DFT results

According to r²SCAN, Ni<sub>4</sub>Pd<sub>3</sub> (I4/mmm) (remark: without LO-TO splitting) has a top zone-centre optical mode of 257 1/cm.